Computed values

1. monoclinic HfO2 (P21/c), F on O's site next to Lu on Hf's site, in its lowest form at each charge: HSE06 (remark: not checked against measurements) Ω_rel at q = 0 4.8 Å3, biaxial strain coefficient of the formation energy, (001) plane, tensile strain positive, charge state q = 0 -83 meV/%, ∂E_form/∂ε for [100] uniaxial loading with free lateral relaxation, tensile strain positive, charge 0 -35 meV/%
2. Al3Ni2 (No. 164), random distribution of N on the Ni sublattice, concentration 15% on the nickel sublattice, 6.0 per 100 sites overall: PBEsol (remark: many defects may have changed form on relaxing) smallest nearest-neighbour separation between nitrogen atoms 2.78 Å, shortest N–Ni distance 3.08 Å, shortest N–Al distance 1.83 Å, smallest nearest-neighbour separation between nickel atoms 2.54 Å, shortest Ni–Al distance 2.27 Å, smallest nearest-neighbour separation between aluminum atoms 2.54 Å
3. α-Al2O3 (No. 167), hafnium replacing aluminum neighboring interstitial oxygen, charge 0, spin 1/2, about C1 symmetry, nucleus: Al with 7 O at 1.88 to 2.12 Å, 1.98 Å from the atom with the most spin: PBEsol on HSE06 geometries (remark: this charge is never the stable one; the isotropic part lacks core polarization) ²⁷Al isotropic hyperfine coupling constant -19.0 MHz, ²⁷Al dipolar hyperfine coupling b (A∥ = a_iso + 2b) -1.02 MHz
4. monoclinic Ga2O3, molybdenum replacing gallium, tetrahedral Ga site, charge +1, 2 unpaired electrons, no free-carrier scattering, averaged over directions: r2SCAN + T-matrix and Boltzmann transport (remark: this method missed its lab check on dopants that give free carriers; the defect's scattering is probably a little low; leaves out scattering by the defect's spin or reorientation) lattice contribution to the thermal conductivity at 300 K with 1 × 10¹⁷ defects per cm³ 18.7 W/m-K, κL at 300 K with 1 × 10¹⁸ defects/cm³ 18.5 W/m-K, lattice thermal conductivity κl (300 K, 1e19 defects/cm³) 17.3 W/m-K, lattice thermal conductivity (LTC) with 1 × 10^20 defects/cm^3 at T = 300 K 13.1 W/m-K, lattice part of the thermal conductivity at 300 K with 1 × 10²¹ defects per cm³ 6.44 W/m-K
5. Si3N4/GaN stack with interfaces on the polar GaN faces, N atom (bonded to 1 H at 1.01 Å and 3 Ga at 1.95 to 1.97 Å; bonded to the added H; 6.2 Å into the GaN from the interface at the N face (000-1) of GaN) at interstitial H (charge +1; 5.2 Å into the GaN from the interface at the N face (000-1) of GaN) in a stack: PBEsol ΔSCF on HSE06 geometries (remark: atoms' shifts narrowly missed their lab check; one small model of the interface) ΔBE(N 1s) vs. the interior average of defect-free GaN 1.17 eV, N 1s core-level shift in the initial-state approximation, relative to the average for atoms inside the GaN in the absence of the defect 0.82 eV, core-hole relaxation part of the N 1s chemical shift with respect to the mean line inside the defect-free GaN 0.35 eV
6. aqueous cleavage of the Si-C bond of SiH-CH2 at a corner of the cage Si4(CH2)6, whose other corners bear H (a cluster model of SiC) by acid hydrolysis with H3O⁺, microsolvated by 3 additional H2O, c(etchant) = 1 mol/L, dissociative path: PBE0-D3(BJ)/SMD//B3LYP-D4 (remark: this method missed its lab check; probably too high, as the hydronium must stay beside the bond) relative Gibbs energy of the pre-reactive complex (25 °C, separated reactants as zero) 30.2 kJ/mol, relative Gibbs energy of transition state 1 with respect to the separated reactants, 3 H transfers, at 25 °C 160.8 kJ/mol, free energy of INT1 (bond still intact) relative to isolated reactants at 25 °C 158.6 kJ/mol, free energy of INT2 (bond broken, no replacement group bound) with respect to the isolated reactants at 25 °C 174.5 kJ/mol, relative Gibbs energy of the post-reaction complex (25 °C, separated reactants as zero) -27.4 kJ/mol
7. amorphous Ga-Zn oxide (Ga:Zn = 5:1), O atom (bonded to 3 Ga at 1.85 to 1.92 Å), defect-free, quenched sample 5: r2SCAN with semicore states (remark: such values missed their lab check; a learned potential made the glass) nuclear quadrupole coupling constant C_Q of ¹⁷O 5.27 MHz
8. gaseous SiMe3Et, name: ethyltrimethylsilane: binary-encounter-Bethe (BEB) theory on G0W0 levels//ωB97X-D3(BJ) (remark: this method missed its lab check) peak electron-impact total ionization cross section (TICS) 19.4 Å²
9. CH3OH* dissociation to CH2OH* + H* on (CH3)3CN/Mo(110) with 2.9 (CH3)3CN species/nm², in-plane cell area 1.75 nm²: RPBE//rev-vdW-DF2 reverse activation barrier from the separately adsorbed products 1.35 eV, energy of the activated complex relative to the reactant in the gas phase 1.45 eV
10. 4H-SiC (No. 186), magnesium replacing silicon neighboring phosphorus replacing carbon, 4H polytype, +2 charge state, spin-3/2, both on k sites (C and Si), roughly C3v symmetry: PBEsol on HSE06 geometries (remark: such values missed their lab check; not corrected for spin contamination) axial ZFS DSS from the spin-spin interaction alone 321 MHz, unsigned ZFS E value (electron spin dipolar term only) 0.00 MHz
11. Ge(110) surface with its remaining dangling bonds terminated by H, reaction GeH3* + H* → GeH2* + H2(g) (elimination from an adsorbed fragment; the group's H leaves with the other site's H) at two bonded surface atoms (Ge-GeH3 and Ge-H), A = 1.36 nm² per surface cell: rev-vdW-DF2//r2SCAN+rVV10 (remark: not checked against measurements; other bonds change too) Eb,rev referenced to the adsorbed products 0.54 eV
12. Si2CN4 (No. 41), rhenium replacing carbon, chemical potentials referenced to the elemental phases: HSE06 (remark: a hybrid suits this metal reservoir poorly; not checked against measurements) formation energy with the Fermi level at midgap 3.88 eV, q minimizing the formation energy E_f(q) at EF = Eg/2 above the VBM -1 e, charge-state +3 formation energy (EF at the VB maximum) 0.83 eV, charge-state +2 formation energy (EF at the VB maximum) 1.10 eV, charge-state +1 formation energy (EF at the VB maximum) 1.93 eV, charge-state 0 formation energy (EF at the VB maximum) 4.24 eV
13. amorphous gallium-zinc oxide (1:2 Ga:Zn), Ga atom (bonded to 4 O; 2.80 Å from the defect) at an O vacancy holding one H (charge -1; as H on metal; the missing O was bonded to 1 Ga and 2 Zn; nearest metals Zn at 1.3 Å, Zn at 2.0 Å, Ga at 2.7 Å, Ga at 3.2 Å and Ga at 3.4 Å): HSE06 on r2SCAN geometries (remark: such values missed their lab check; a learned potential made the glass; metals trap two of the electrons, and in HSE06 such forms are almost never as stable as charge +1) quadrupole interaction constant C_Q of the ⁷¹Ga nucleus 18.7 MHz
14. sinoite (Si2N2O), chromium replacing silicon, charge -1, spin 3/2, about C1 symmetry, nucleus: O with 1 Si at 1.59 Å and 1 Cr at 1.84 Å, 1.84 Å from the atom with the most spin: PBEsol on HSE06 geometries isotropic ¹⁷O hyperfine constant A_iso 1.66 MHz, anisotropic part b of the ¹⁷O hyperfine interaction (A∥ = a_iso + 2b) -2.84 MHz, CQ(¹⁷O) -2.66 MHz, local spin population from Voronoi analysis 0.072 electrons
15. O(2×2)/Ru(0001) surface with hcp-site O at 1/4 ML coverage, O atom (bonded to C and Si) of intact adsorbed (3-aminopropyl)triethoxysilane, at a coverage of 0.57/nm²: PBEsol ΔSCF on r2SCAN+rVV10 geometries (remark: its lab check passed, but had no case like this; the hole is probably overscreened in this small cell) O 1s core-level binding energy relative to EF (calibrated against one experimental peak) 532.76 eV
16. amorphous In-Ga-Zn-O (In:Ga:Zn = 1:1:2), O atom (neighbours Zn at 1.90 Å (which has 3 O), Ga at 1.90 Å (4 O), Zn at 2.02 Å (4 O); 3.12 Å from the defect) at an O vacancy with one H 3.7 Å away (charge -1; as H on metal; the missing O was bonded to 2 Ga and 1 Zn; the metals nearest to the vacant site are Zn at 1.4 Å, In at 1.9 Å, Zn at 2.3 Å, Ga at 3.0 Å and Zn at 3.3 Å): r2SCAN (remark: such values missed their lab check; a learned potential made the glass; metals trap two of the electrons, and in HSE06 such forms are almost never as stable as charge +1) nuclear quadrupole coupling constant C_Q of ¹⁷O 2.91 MHz, asymmetry parameter of the nuclear quadrupole interaction 0.48
17. cubic In2O3, scandium replacing indium, indium site of C2 point symmetry, charge q = +2, scattering from mobile carriers omitted, [defect] = 1 × 10²⁶ m⁻³: r2SCAN + T-matrix and Boltzmann transport (remark: this method missed its lab check on dopants that give free carriers; the defect's scattering is probably a little low) κL (300 K, defect IFC perturbation only) 11.8 W/m-K
18. amorphous indium-zinc oxide (1:3 In:Zn), In atom (bonded to 5 O; 2.56 Å from the defect) at interstitial H (charge +1; as a hydroxyl; nearest metals Zn at 2.4 Å, Zn at 2.5 Å, In at 2.6 Å, In at 2.7 Å and In at 2.7 Å): LAK on r2SCAN geometries (remark: such values missed their lab check, which had only other elements; a learned potential made the glass; the sign means little, as η is near 1) ¹¹⁵In NMR quadrupolar coupling parameter C_Q 243 MHz
19. bare Cu(100) surface, O atom (bonded to N, and to Cu of the surface) of intact adsorbed N2O, at a coverage of 0.99/nm²: RPBE ΔSCF on r2SCAN+rVV10 geometries (remark: at best metastable, as a reacted form is lower) O 1s core-level binding energy relative to EF (calibrated against one experimental peak) 530.21 eV
20. GaN, calcium replacing gallium neighboring sulfur replacing nitrogen, charge 0, atom: Ca with 4 N at 2.19 to 2.56 Å and 1 S at 2.53 Å, part of the defect: PBEsol ΔSCF on r2SCAN geometries (remark: such values missed their lab check, which had only other elements) Ca 2p core-level binding energy shift relative to substitutional Ca on the Ga site in charge state -1 0.27 eV
21. protolytic equilibrium [WO2(C2H3O2)(OH)(H2O)2] ⇌ [WO2(C2H3O2)(OH)2(H2O)]⁻ + H⁺ in aqueous medium, ligand, in any protonation state: acetate: DLPNO-CCSD(T)/CBS//B3LYP-D4 plus ωB97M-V/SMD solvation with no outer waters and a literature proton hydration energy (remark: the same calculation in ωB97M-V/SMD missed its lab check; the method's mean absolute error on like measurements is 4.4 log units) acidity constant pK_a at 25 °C 2.3
22. reactant complex of the gas-phase ligand exchange Sc(N(CH3)2)3 + SiH2Cl2 → Sc(N(CH3)2)2Cl + SiH2ClN(CH3)2, singlet state: ωB97M-V//ωB97X-D3(BJ) (remark: not checked against measurements) 298 K enthalpy referenced to the isolated reactants -74.1 kJ/mol
23. the gas-phase dissociative electron attachment e⁻ + PhCF3 → C7H5F2⁻ (SMILES F[C](F)c1ccccc1) + F, parent molecule: trifluoromethylbenzene: CCSD(T)//ωB97X-D3(BJ) (remark: not checked against measurements) thermochemical reaction threshold ΔE(0 K) 4.04 eV
24. TiB2 (P6/mmm), dissolved Nb, rich limits set by the pure elements or spontaneous vacancies, ignoring other compounds: optB86b-vdW on r2SCAN geometries (remark: the same calculation in r2SCAN missed its lab check; may not be converged with the cell's size; this route is in doubt) equilibrium Ea for Ti-vacancy-assisted diffusion from the ground-state site, Ti-rich 12.22 eV, B-rich equilibrium activation enthalpy of diffusion via V_Ti, with its most stable site as the zero of energy 8.93 eV
25. amorphous Si3N4 with 4.3 NH2/nm² and 4.3 NH/nm², band of the C-H stretch of CH3 bonded to N (the highest in wavenumber of 3 such; 2 modes per cell) at the reacting site after the step N-H* + Hf(NMe2)4 → N-Hf(NMe2)3* + HNMe2, in-plane cell area of 1.2 nm²: r2SCAN+rVV10 (remark: such values missed their lab check in r2SCAN+rVV10; one small patch, and a learned potential made the glass; the product may have lower forms) intensity-weighted average harmonic wavenumber 3071 cm^-1, anharmonicity-corrected wavenumber (Morse model) 2942 cm^-1, harmonic wavenumber after deuteration (H → D) 2265 cm^-1
26. O vacancy in the near-interface region of SiO2 on polar-face Al0.25Ga0.75N, 1.1 Å into the amorphous SiO2 from interface 2, the N face, (000-1), of Al0.25Ga0.75N against SiO2, total charge +1, reaction: Si-H-Si → Si-Si + H on a nearby anion: HISS + transition-state theory with a kT/h prefactor (remark: one path at one site in one model; not checked against measurements) common logarithm of the forward rate coefficient in s⁻¹, with zero-point correction, at 125 °C -23.8, common logarithm of the forward rate coefficient in s⁻¹, with zero-point correction, at 400 °C -8.5, log10 of the ZPE-corrected reverse rate constant in s⁻¹ at 125 °C -6.6, log10 of the ZPE-corrected reverse rate constant in s⁻¹ at 400 °C 1.6
27. ordered Hf0.5Zr0.5O2 (No. 4), interstitial cobalt atom, ordered alloy: r2SCAN with HSE06 band edges (remark: a lower state may be missing; less sure for a partly filled d or f shell; the host's gap may be too narrow) (3+/2+) CTL above the VBM 1.89 eV, (3+/2+) CTL below the CBM 3.81 eV, (2+/+) CTL above the VBM 2.65 eV, (2+/+) CTL below the CBM 3.06 eV, (+/0) CTL above the VBM 3.92 eV, (+/0) CTL below the CBM 1.78 eV
28. hexagonal La2O3 (P-3m1), Zr on La's site next to a vacancy of O, charge 0, spin 1/2, on the O site with 4 La at a mean 2.39 Å, about Cs symmetry, nucleus: La with 6 O at 2.37 to 2.78 Å, 3.51 Å from the atom with the most spin, mean of 2 alike: r2SCAN on HSE06 geometries (remark: this charge is never the stable one) local spin population from Voronoi analysis 0.125 electrons
29. amorphous In-Zn oxide (In:Zn = 5:1), O atom (bonded to 3 In and 1 Zn at 1.96 to 2.22 Å), defect-free, quenched sample 3: LAK on r2SCAN geometries (remark: such values missed their lab check; a learned potential made the glass) nuclear quadrupole coupling constant C_Q of ¹⁷O -2.03 MHz
30. gaseous InMe2(NEt2), name: (diethylamido)dimethylindium: binary-encounter-Bethe (BEB) theory on G0W0 levels//ωB97X-D3(BJ) (remark: not checked against measurements) electron energy at the peak of the ionisation cross section 72 eV
31. CH3CCH3* on tetragonal MoSi2(110) (Mo/Si termination): rev-vdW-DF2 net charge of the adsorbed species by Bader analysis -1.18 e, change in work function due to adsorption of one adsorbate per 1.25 nm² -0.45 eV, ω_max of the adsorbate (harmonic) 2960 cm^-1
32. amorphous InGaZnO4, O atom (bonded to 1 In, 1 Ga and 1 Zn; 3.99 Å from the defect) at an O vacancy holding one H (charge -1; as H on metal; the missing O was bonded to 2 In, 1 Ga and 1 Zn; nearest metals In at 1.8 Å, Zn at 1.9 Å, Ga at 2.3 Å, In at 2.6 Å and Zn at 3.0 Å): r2SCAN (remark: not checked against measurements; a learned potential made the glass; it may ionize in a larger cell; metals trap two of the electrons, and in HSE06 such forms are almost never as stable as charge +1; without the cell's charged background, about 0.2 eV higher per unit of positive charge; with the core hole its sign may differ) initial-state O 1s binding energy relative to the average for oxygen in the defect-free film -0.63 eV, initial-state O 1s core-level binding energy shift relative to the same atom in the defect-free structure -0.05 eV